DFT results

| Crystal | Space group | Method | Remark | Sharvin conductance per unit area through the (001) plane [×10¹⁵ S/m²] | Sharvin conductance per unit area through the (100) plane [×10¹⁵ S/m²] | Sharvin conductance per unit area through the (010) plane [×10¹⁵ S/m²] | Sharvin conductance per unit area through the (110) plane [×10¹⁵ S/m²] | Sharvin conductance per unit area through the (101) plane [×10¹⁵ S/m²] | Sharvin conductance per unit area through the (011) plane [×10¹⁵ S/m²] |
|---|---|---|---|---|---|---|---|---|---|
| Sc3OsC4 | Immm | r2SCAN+SOC | not checked against measurements; the lattice has imaginary phonons at 295 K in one or more functionals | 0.178 | 0.299 | 0.614 | 0.444 | 0.296 | 0.582 |
| Nb3B4 | Immm | r2SCAN | not checked against measurements | 0.620 | 0.813 | 0.720 | 0.729 | 0.805 | 0.716 |